| crystal | symmetry | case | functional | remark | result |
|---|---|---|---|---|---|
| Y7Ni2Te2 | Imm2 | - | r2SCAN meta-GGA | - | lattice constant a 3.885 Å; lattice constant b 15.62 Å; lattice constant c 9.657 Å; density 5.639 g/cm³; mean distance to the nearest neighbour 2.913 Å; mean distance from Te to its 7 nearest neighbours 3.180 Å |
| Ca3GeN3 | R-3 | neutral N vacancy, 28-atom cell | HSE06 hybrid DFT | - | computed widest gap near the Fermi level 0.654 eV; computed gap between filled and empty levels 0.654 eV; net spin moment of the cell 1 μB; largest spin moment on one atom 0.027 μB |
| Pb4STe2Se | I4/mmm | - | DFT (PBEsol) | - | energy of formation -0.41 eV per atom |
| SrPd2Ge2 | I4/mmm | - | optB88-vdW | doubtful: it includes the strain energy of another functional's geometry | energy of formation -0.68 eV per atom |
| Mg2RhIn | Cmcm | - | DFT (PBEsol) | - | volume 17.4 Å³ per atom |
| Ti2VSi6 | C222 | - | HSE06 hybrid DFT | - | density of states within about 0.4 eV of the Fermi level 0.276 states/eV per atom |
| Mn2AlSi | P4/mmm | (110) surface, 6.1 Å film | HISS | - | computed band gap 0.00 eV |
| Rh4Ni | I4/mmm | - | r2SCAN+rVV10 | - | density of states within about 0.2 eV of the Fermi level 1.363 states/eV per atom |